Th2RhSi3 (space group Imm2, #44); r2SCAN meta-GGA; cell volume per atom 21 Å³/atom